Computed values

Al5AsSb4 (R3m), +3% uniaxial strain along [1-100]
functional: LDA
total energy per atom referenced to zero strain: 6.219 meV per atom
uniaxial stress (tension positive): 2.463 GPa

orthorhombic KGaH2 (Cmcm)
functional: RS-DDH
computed Eg: 2.14 eV

defect chalcopyrite MnGa2S4, +1.5% (001) biaxial strain
functional: rVV10+U
largest local spin magnetic moment μ_spin: 4.527 Bohr magnetons

trigonal Hf2ZrCN2 (P3m1), +1.5% strain applied along the [11-20] axis
functional: PBEsol
computed Eg: 0.00 eV

Zn3Ir (I4/mmm), on the lattice of Zn3Al
functional: r2SCAN
ρ(300 K): 24.3 micro-ohm cm

monoclinic Sc4Se3STe2 (C2), -2% (010) biaxial strain
functional: PBEsol
computed smallest direct gap: 0.900 eV

CoNiAg (I4mm)
functional: PBEsol
remark: without LO-TO splitting
top zone-centre optical mode: 264 cm^-1

tetragonal LaCuP2 (I-4m2)
functional: HSE06
remark: doubtful: it includes the strain energy of another functional's geometry
formation energy from the elements: -0.97 eV atom⁻¹